Calculated properties

optB88-vdW predicts that Na2SnCl6 (Fm-3m) has an electron band mass of 0.39 mₑ.

DFT-PBE predicts that the magnesium cadmium zinc oxide MgCdZn2O4 (Pm, monoclinic) ((100) plane strained biaxially by +1%) has an electron band mass of 0.16 mₑ.

DFT (LDA) gives the gallium aluminum nitride GaAl3N4 (Cm, monoclinic) an electron band mass of 0.28 mₑ.

optB88-vdW gives lithium niobite (LiNbO2) ((11-20) plane strained biaxially by -2%) an electron band mass of 1.27 mₑ.

DFT-PBEsol predicts that cubic K2SnBr6 (Fm-3m, cubic) (in the K2SeBr6 lattice) has an electron band mass of 0.25 mₑ.

DFT-PBEsol gives In3GaAl3P7 (R3m) an electron band mass of 0.14 mₑ.

DFT-PBEsol gives rhombohedral FeF3 (sheared by +1.12% between the [11-20] and [1-100] axes) (remark: doubtful) an electron band mass of 5.14 mₑ.

DFT-PBEsol predicts that InGaO3 (R32) (-2.25% biaxial strain in the (0001) plane) has an electron band mass of 0.17 mₑ.

DFT-PBE gives KInF4 (I4/mcm) an electron band mass of 0.59 mₑ.

GLLB-SC gives the copper indium scandium oxide Cu2InScO4 (P-31m, trigonal) ([0001] axis strained uniaxially by +3%) an electron band mass of 0.57 mₑ.

DFT-PBE gives GeSi3O8 (C2/m, monoclinic) ((100) plane strained biaxially by +1%) an electron band mass of 0.42 mₑ.

DFT-PBEsol gives the magnesium oxide MgO (P4_2/mnm, tetragonal) an electron band mass of 0.35 mₑ.

r2SCAN+D3(BJ) gives the rubidium gold selenide Rb5AuSe3 (P-62m, hexagonal) (in the Rb5AgSe3 lattice) an electron band mass of 0.30 mₑ.

DFT-PBE gives Hf2ZrTiO8 (Cm) (-1.5% uniaxial strain along [001]) an electron band mass of 1.04 mₑ.

GLLB-SC gives O (P3_221, trigonal) (remark: doubtful) an electron band mass of 5.57 mₑ.

DFT (LDA) predicts that Sb2Se3 (Pnma, orthorhombic) ((100) plane strained biaxially by +1%) (remark: doubtful) has an electron band mass of 0.30 mₑ. Experiment gives unstrained Sb2Se3 (Pnma) an electron mass of 2.2 m_e.